DFT results

Calculations on FeIr₄Zn₂Sn in P4/mmm with LDA (remark: without LO-TO splitting) yield a highest Γ-point phonon frequency of 256 cm⁻¹.
Calculations on Rh₃Mg₂In in P4/mmm with GGA-PBEsol (remark: without LO-TO splitting) yield a highest Γ-point phonon frequency of 327 cm⁻¹.
With MACE-MPA-0 (machine-learned potential), we obtain for IrPt₄Ni₃ in I4/mmm (remark: without LO-TO splitting) a highest Γ-point phonon frequency of 222 cm⁻¹.
Calculations on NdAs₂O₄Cl in P4/mmm with MACE-MPA-0 (machine-learned potential) (remark: without LO-TO splitting) yield a highest Γ-point phonon frequency of 516 cm⁻¹.
With r2SCAN+D3(BJ), we obtain for C₂₈H₁₄Cl₂N₄ in P-1 ((001) biaxial strain, ε = +0.75%) (remark: without LO-TO splitting) a highest Γ-point phonon frequency of 3204 cm⁻¹.
With r²SCAN, we obtain for C15 ZrCo2 in Fd-3m (remark: without LO-TO splitting) a highest Γ-point phonon frequency of 305 cm⁻¹.
With GGA-PBEsol, we obtain for Ni₂CoCuSn₄ in P-3m1 (remark: without LO-TO splitting) a highest Γ-point phonon frequency of 257 cm⁻¹.
With SevenNet-0 (machine-learned potential), we obtain for Zr3CrAl2C2 in P3m1 (remark: without LO-TO splitting) a highest Γ-point phonon frequency of 544 cm⁻¹.
Calculations on MnIr₂Ge in Fm-3m with PET-OMat-S (machine-learned potential) (remark: without LO-TO splitting) yield a highest Γ-point phonon frequency of 228 cm⁻¹.
Calculations on AuCuZn₂ in Pmmn ((001) biaxial strain, ε = -2.4%) with GGA-PBEsol (remark: without LO-TO splitting) yield a highest Γ-point phonon frequency of 222 cm⁻¹.
Calculations on Na2MgTiS4 in I-42m with GGA-PBEsol (remark: without LO-TO splitting) yield a highest Γ-point phonon frequency of 417 cm⁻¹.
With PET-OMAD-S (machine-learned potential), we obtain for YGa₃ in Pm-3m (remark: without LO-TO splitting) a highest Γ-point phonon frequency of 203 cm⁻¹.
Calculations on POCl₃ in Pmn2₁ with rev-vdW-DF2 (remark: without LO-TO splitting) yield a highest Γ-point phonon frequency of 1235 cm⁻¹.
With PET-MAD-S 1.6 (machine-learned potential), we obtain for Sr₄N₂FBr in R-3m (remark: without LO-TO splitting) a highest Γ-point phonon frequency of 460 cm⁻¹.
Calculations on Fe₂AgMg₃ in P4/mmm with EAM (force field) (remark: without LO-TO splitting) yield a highest Γ-point phonon frequency of 324 cm⁻¹.
Calculations on SrAg₃Al₂ in P6/mmm with MACE-MPA-0 (machine-learned potential) (remark: without LO-TO splitting) yield a highest Γ-point phonon frequency of 246 cm⁻¹.
Calculations on CsCl-type CuZr (+4.5% [111] uniaxial strain) with r²SCAN (remark: without LO-TO splitting) yield a highest Γ-point phonon frequency of 164 cm⁻¹.
Calculations on MnPd₅ in Cmmm with MACE-MPA-0 (machine-learned potential) (remark: without LO-TO splitting) yield a highest Γ-point phonon frequency of 196 cm⁻¹.
Calculations on Zn2GaAl3O8 in Cm with MACE-MPA-0 (machine-learned potential) (remark: without LO-TO splitting) yield a highest Γ-point phonon frequency of 721 cm⁻¹.
Calculations on WAs in I41md (on the lattice of TaAs) with PET-OMat-S (machine-learned potential) (remark: without LO-TO splitting) yield a highest Γ-point phonon frequency of 242 cm⁻¹.
With MACE-MPA-0 (machine-learned potential), we obtain for La₂Sc₄Bi₂S in Cm (remark: without LO-TO splitting) a highest Γ-point phonon frequency of 285 cm⁻¹.
Calculations on C10H10Br4 in P21/c (at 6 GPa) with r2SCAN+D3(BJ) (remark: without LO-TO splitting) yield a highest Γ-point phonon frequency of 3226 cm⁻¹.
Calculations on MnCu₅ in Cmmm with PET-OMat-S (machine-learned potential) (remark: without LO-TO splitting) yield a highest Γ-point phonon frequency of 247 cm⁻¹.
With PET-OMat-S (machine-learned potential), we obtain for TaCu₄Al₃ in P4/mmm (remark: without LO-TO splitting) a highest Γ-point phonon frequency of 305 cm⁻¹.
Calculations on Ti₃Ag in Pm-3m with r²SCAN (remark: without LO-TO splitting) yield a highest Γ-point phonon frequency of 242 cm⁻¹.
With HSE, we obtain for V4GaC2As in P-6m2 (remark: without LO-TO splitting) a highest Γ-point phonon frequency of 676 cm⁻¹.
Calculations on Pt₃Ag₅ in R-3m with PET-MAD-S 1.6 (machine-learned potential) (remark: without LO-TO splitting) yield a highest Γ-point phonon frequency of 193 cm⁻¹.
Calculations on ScBiSe3 in P21/m with GGA-PBEsol (remark: without LO-TO splitting) yield a highest Γ-point phonon frequency of 270 cm⁻¹.
With GGA-PBEsol, we obtain for MgGa2 in I4/mmm (remark: without LO-TO splitting) a highest Γ-point phonon frequency of 207 cm⁻¹.
With rVV10, we obtain for C₂H₇ClN₄O₄Te in P-1 (remark: without LO-TO splitting) a highest Γ-point phonon frequency of 3479 cm⁻¹.
Calculations on Rb₂CuRhF₆ in Fm-3m with GGA-PBEsol (remark: without LO-TO splitting) yield a highest Γ-point phonon frequency of 455 cm⁻¹.
With r²SCAN, we obtain for CsCl-type PuS (remark: doubtful; without LO-TO splitting) a highest Γ-point phonon frequency of 165 cm⁻¹.